{"formula": "unmodified NiAl (110) surface", "case": "ordered monolayer of the carboxylic acid C13H26O2 (R-COOH → RCOO* + ½ H2, R = dodecyl), 4.33 molecules per square nanometre, with 1 in the computational cell", "xc": "rev-vdW-DF2", "remark": "this kind of calculation missed its lab check", "film thickness from the topmost atom of the uncoated substrate to the topmost atom of the monolayer, ignoring hydrogen [angstrom]": 14.5}
{"formula": "a Ga vacancy with added 2 H near the interface of Al2O3 on GaN(0001)", "case": "3.4 Å into the GaN from interface 1, the Ga face, (0001), of GaN against Al2O3", "xc": "HISS", "remark": "one site in one model; shallow levels aren't counted; includes a wider rearrangement of the stack", "charge state with minimum formation energy at the GaN VBM [e]": 5, "charge state with the lowest formation energy for EF at the CBM of GaN [e]": -1}
{"formula": "the reaction AlBrI* → AlI* + Br* on Al-terminated D023-ZrAl3(110)", "xc": "harmonic transition-state theory on rev-vdW-DF2", "remark": "this method missed its lab check on barriers", "log10(k1/s⁻¹), forward step, T = 200 °C": 9.6, "log10(k1/s⁻¹), forward step, T = 300 °C": 10.1, "log10(k1/s⁻¹), forward step, T = 400 °C": 10.5, "base-10 logarithm of the per-site reverse rate constant in s⁻¹ at 300 °C and unit coverages": 11.1}
{"formula": "O interstitial (O_i) near the interface, m-ZrO₂(001) on a-SiO₂", "case": "host a-SiO₂, depth from interface 1: 4.1 Å, bonded neighbors: 2 Si at q = 0, 2 Si at q = -2", "xc": "HSE06", "remark": "one site in one model; shallow levels aren't counted; includes a wider rearrangement of the stack; the defect moves or rebonds away from this site; its depth differs with its charge", "stable charge state with the Fermi level at the VBM of monoclinic ZrO₂ [e]": 0.00, "stable charge with the Fermi level at the CBM of monoclinic ZrO₂ [e]": -2}
{"formula": "V_O near the interface of amorphous HfO₂ deposited on monolayer WS₂", "case": "z = 2.2 Å into a-HfO₂ (z = 0 at interface 2), bonding neighbors: 3 Hf", "xc": "HISS", "remark": "one site in one model; shallow levels aren't counted; a lower structure may be missing", "thermodynamically stable charge state over the entire 1L-WS₂ band gap [e]": 2}
{"formula": "α-cristobalite SiO₂ (101) with silanol number αOH = 4.9 nm⁻² (single silanols)", "case": "C atom (in a molecule with no bond to the surface; bonded to 2 H and 2 C) of intact adsorbed Si(nPr)(OMe)3, adsorption density 0.61 nm⁻²", "xc": "r2SCAN+rVV10", "minimum bond distance r_min(C–H) [angstrom]": 1.09, "distance from C to its farthest bonded H neighbor [angstrom]": 1.10, "d_min(C–C) [angstrom]": 1.52, "max. C-C bond distance [angstrom]": 1.53, "height h above the top non-H atom of the adsorbate-free slab [angstrom]": 4.8}
{"formula": "4H-SiC", "sg": "P63mc", "case": "interstitial Rh, 4H polytype, charge 0, spin 1/2, about C1 symmetry, nucleus: C with 3 Si at 1.77 to 1.97 Å and 1 Rh at 1.96 Å, with the most spin", "xc": "HSE06", "smallest-magnitude principal component of the carbon-13 HFC tensor [MHz]": 16.3, "principal ¹³C hyperfine coupling constant of intermediate magnitude [MHz]": 17.0, "¹³C hyperfine principal value Azz (largest in magnitude) [MHz]": 134, "core-polarization correction to the ¹³C Fermi-contact hyperfine coupling [MHz]": -45.6}
{"formula": "isolated O atom on unsupported monolayer WSe₂ (1H phase) with one upper-surface Se vacancy", "xc": "RPBE-D3(0) on r2SCAN+rVV10 geometries", "remark": "r2SCAN+rVV10 missed the one such barrier measured; the highest hop lies on one face, not in the crossing; partly strain, at r2SCAN+rVV10's lattice constant", "transition-state energy ETS for penetration (isolated-atom reference) [eV]": -1.04, "transition-state energy for crossing the sheet vs. ½ O₂ [eV]": 1.84, "transmission transition-state energy referenced to the adsorbed atom on the undefected layer [eV]": 1.45}
{"formula": "hydroxylated bixbyite In₂O₃(111) surface with 3.4 bridging OH groups per nm²", "case": "C atom (in C4H13N2Si; bonded to 3 H and N; one of 4 alike) of the adsorbed product of the step O-H* + SiH(NMe2)3 → O-SiH(NMe2)2* + HNMe2, adsorption density 0.56 nm⁻²", "xc": "r2SCAN ΔSCF on r2SCAN+rVV10 geometries", "remark": "not checked against measurements; the product may have lower forms", "ΔEB(C 1s) relative to gas-phase 3DMAS (C bound to 3 H and N) [eV]": -0.99, "initial-state term of the carbon 1s core-level shift (CLS), taking carbon bonded to 3 H and N in an isolated SiH[N(CH₃)₂]₃ molecule as zero [eV]": 0.19, "final-state effect in the C 1s core-level binding energy shift with respect to C coordinated to 3 H and N in gas-phase 3DMAS [eV]": -1.18}
{"formula": "rutile GeO₂ (P42/mnm) doped with H on 2.08% of the O sites (1.5×10²¹ cm⁻³)", "case": "periodic neutral impurities, r2SCAN lattice of the undoped host, spin-orbit coupling neglected", "xc": "HSE06 on r2SCAN geometries", "remark": "this method missed its lab check", "optical effective mass along the c axis (undoped host, rigid bands, same electron concentration) [m_0]": 0.408, "optical effective mass perpendicular to the c axis (undoped host, rigid bands, same electron concentration) [m_0]": 0.510}
{"formula": "amorphous In-Zn mixed oxide with a molar In-to-Zn ratio of 1:5", "case": "O atom (bonded to 4 Zn; 3.78 Å from the defect) at interstitial H (charge +1; as a hydroxyl; nearest metals Zn at 2.3 Å, Zn at 2.4 Å, In at 2.5 Å, In at 2.7 Å and Zn at 2.9 Å)", "xc": "r2SCAN", "remark": "such values missed their lab check; a learned potential made the glass", "NQCC C_Q for ¹⁷O [MHz]": 1.94, "asymmetry parameter of the nuclear quadrupole interaction": 0.17}
{"formula": "PtS₂-supported PtSSe layer (Se-Pt-S bottom to top) in the registry halfway between AbC AcB and AbC BaC", "case": "stacking listed bottom to top, anions in uppercase, layers strained to a common in-plane lattice constant", "xc": "rev-vdW-DF2 in Quantum ESPRESSO on VASP's geometries", "remark": "not checked against measurements; sensitive to the choice of valence shells", "energy difference relative to the AbC AcB stacking configuration [meV per unit cell]": 28.50}
{"formula": "GaInO₄Zn", "sg": "R3m, rhombohedral", "case": "indium vacancies, single-mode RTA at T = 300 K, ordered approximant, net defect charge -3 e, 1×10²⁶ defects/m³, e-ph scattering omitted", "xc": "HSE06 (partly with r2SCAN force constants) + T-matrix and Boltzmann transport", "remark": "the same calculation in r2SCAN missed its lab check on dopants that give free carriers; the defect's scattering is probably a little low; the real, disordered material conducts heat much less well; a lower structure may have been missed; this charge state may not be the stable one", "Λph at 50% cumulative κph [nm]": 180}
{"formula": "OH adsorbed on Si-terminated PtSi(011) (axes b < a < c) precovered with 7.6 O per nm²", "case": "1.58 nm² cell", "xc": "RPBE//rev-vdW-DF2", "remark": "the same calculation in rev-vdW-DF2 missed its lab check on clean surfaces; the surface itself rearranges; the layer rearranges into a lower form than its reference; may include a further rebuilding of the surface", "formation energy referenced to gas-phase H₂O and H₂ [eV]": -0.69, "change in E_ads with respect to the pristine surface (positive = less strongly bound) [eV]": 0.52}
{"formula": "amorphous In-Zn mixed oxide with a molar In-to-Zn ratio of 5:1", "case": "O atom (bonded to 4 In; 3.95 Å from the defect) at an O vacancy holding one H (charge +1; as H on metal; the missing O was bonded to 3 In; nearest metals In at 1.9 Å, In at 2.0 Å, In at 2.1 Å, In at 3.6 Å and In at 3.7 Å)", "xc": "HSE06 on r2SCAN geometries", "remark": "such values missed their lab check; a learned potential made the glass; the sign means little, as η is near 1", "NQCC C_Q for ¹⁷O [MHz]": -2.14}
{"formula": "amorphous phase of In-Ga-Zn-O with 1:2:1 cation stoichiometry", "case": "O atom (bonded to 2 In, 1 Ga and 1 Zn; 2.76 Å from the defect) at an O vacancy holding two H (charge 0; as two H on metals; the missing O was bonded to 1 In, 1 Ga and 1 Zn; nearest metals Zn at 1.8 Å, Ga at 2.1 Å, In at 2.6 Å, Ga at 3.1 Å and Ga at 3.2 Å)", "xc": "r2SCAN", "remark": "not checked against measurements; a learned potential made the glass; with the core hole its sign may differ", "initial-state O 1s binding energy relative to the average for oxygen in the defect-free film [eV]": -0.17, "change in the atom's initial-state O 1s binding energy on introducing the defect [eV]": -0.05}
{"formula": "NbBr₅* on NbSi₂(10-12) (Si-terminated) with 9.8 H per nm² pre-adsorbed", "case": "slab area 1.53 × 10⁻¹⁴ cm² per cell", "xc": "rev-vdW-DF2", "remark": "the surface itself rearranges; the layer rearranges into a higher form than its reference, and a lower one may exist; it may split as it lands", "net adsorbate charge (Bader partitioning of the electron density) [e]": -1.18, "work-function difference between the surface with and without the adsorbate [eV]": 0.57, "highest unscaled harmonic adsorbate frequency ω_max [cm⁻¹]": 217}
{"formula": "hydroxylated monoclinic ZrO2(-111), with 4.5 bridging OH per nm²", "case": "O atom (bonded to C, and to Zr of the surface; accepting an H bond from O) of intact adsorbed CF3COOH, coverage 0.75 per nm²", "xc": "PBEsol ΔSCF on r2SCAN+rVV10 geometries", "remark": "its lab check passed, but had no case like this; at best metastable, as a reacted form is lower; a bond of the surface opens", "O 1s binding energy (referenced to the vacuum level of the adsorbate-free surface, calibrated to one measured line) [eV]": 536.16, "O 1s core-level shift with respect to the substrate line [eV]": 1.33}
{"formula": "an As dangling bond (backed by one As, one Ga and one In) near the interface of Al2O3 on As-terminated In0.5Ga0.5As(001)", "case": "1.3 Å into the In0.5Ga0.5As from interface 1, the upper As-terminated (001) face of In0.5Ga0.5As against Al2O3, total charge 0, reaction: among the atoms of As-H + HCl, a step that breaks As-H and As-H and forms H-H", "xc": "RPBE", "remark": "one path at one site in one model; not checked against measurements", "EIS − [E(neutral passivated site) + E(HCl, gas)] [eV]": 0.10, "energy of the final state with respect to the neutral passivated site alone and a free HCl molecule [eV]": 0.69}
{"formula": "GaMe3 adsorbed on fluorinated α-Al2O3(0001), with 5.1 terminal F and 5.1 bridging F per nm²", "case": "molecular adsorption, coverage 0.73 nm⁻²", "xc": "r2SCAN+rVV10", "remark": "partly dissociated, with a bond stretched by over 18%; at best metastable, as a reacted form is lower in r2SCAN+rVV10; a bond of the surface opens", "minimum C-Al distance between adsorbate C and surface Al [angstrom]": 2.02, "minimum Ga-F distance between adsorbate Ga and surface F [angstrom]": 2.00, "largest Δd(Ga-C) on adsorption [angstrom]": 0.447, "largest Δd(C-H) on adsorption [angstrom]": 0.010}
{"formula": "Ta", "sg": "Im-3m, cubic", "case": "P substituting for Ta at the unstable stacking fault for 1/2[1-11] slip on (110)", "xc": "r2SCAN", "Bader charge on P at the site closest to the fault plane [e]": -1.47, "distance between phosphorus and its closest atom, for P on the site nearest the fault plane [angstrom]": 2.617, "Bader charge of P far from the fault [e]": -1.37, "shortest interatomic distance to P at a site far from the fault [angstrom]": 2.788, "defect relaxation volume away from the fault, in the bulk-like region [Å^3]": -5.7}
{"formula": "Cr at the Σ13 (510)[001] symmetric tilt grain boundary in bcc Mo", "case": "substituting on the most open Mo site, one solute atom per 0.76 nm²", "xc": "r2SCAN", "remark": "this method missed its lab check", "solute segregation energy, referenced to a substitutional site in bulk Mo (negative values favour segregation) [eV]": -0.06}
{"formula": "amorphous In-Zn oxide (In:Zn = 1:1)", "case": "In atom (bonded to 6 O; 3.41 Å from the defect) at interstitial H (charge -1; as a hydroxyl; nearest metals In at 2.6 Å, In at 2.7 Å, In at 3.2 Å, In at 3.2 Å and In at 3.4 Å)", "xc": "r2SCAN", "remark": "not checked against measurements; a learned potential made the glass; it may ionize in a larger cell; metals trap two of the electrons, and in HSE06 such forms are almost never as stable as charge +1; without the cell's charged background, about 0.2 eV higher per unit of positive charge; with the core hole its sign may differ", "initial-state In 1s binding energy relative to the average for indium in the defect-free film [eV]": -0.19, "change in the atom's initial-state In 1s binding energy on introducing the defect [eV]": -0.16}
{"formula": "O interstitial in amorphous In-Ga-Zn-O (In:Ga:Zn = 3:2:1)", "case": "site hosting a peroxide anion at net defect charge 0, cation–O distances 1.88 Å (Ga) and 2.26 Å (In) for one atom, 2.10 and 2.24 Å (both In) for the other, electron chemical potential at the CBM, ½O₂ reference state", "xc": "r2SCAN", "remark": "a learned potential made the glass; not checked against measurements, and a related check on crystals missed; a single hole may be bound too weakly; one site in one model", "defect formation energy, q = -1 [eV]": 0.00}